Computed values

[DFT (r2SCAN)] La₂FeCo₃ [Cmcm]: elastic constant (C44) = 22.0 GPa, elastic constant (C55) = 18.4 GPa, elastic constant (C66) = 25.5 GPa
[r2SCAN+rVV10] C₃H₃NO₂S₂ [P2₁/c]: elastic constant (C46) = -3.0 GPa
[DFT (r2SCAN)] AmCl3 [P63/m]: elastic constant (C11) = 54.8 GPa, elastic constant (C12) = 21.1 GPa, elastic constant (C13) = 34.2 GPa, elastic constant (C33) = 73.2 GPa, elastic constant (C44) = 29.4 GPa
[r2SCAN+rVV10] SrSb₂F₁₂ [P1̄]: elastic constant (C45) = 2.7 GPa, elastic constant (C46) = -0.9 GPa, elastic constant (C56) = -5.9 GPa